DFT results

Q: What does MS2 give for trigonal Lu2YSc3O9 (P3m1)?
A: The average electron effective mass is 1.38 m0.

Q: What does PW91 give for cubic CsRbCd2F6 (Fm-3m) (uniaxial strain ε = -1% along [111])?
A: The average electron effective mass is 0.41 m0.